Calculated properties

1. SnMnO4 (Cmmm): r2SCAN+U K_0 221 GPa
2. Ni8Tb3KAs8 (P4/mmm): r2SCAN K_0 73 GPa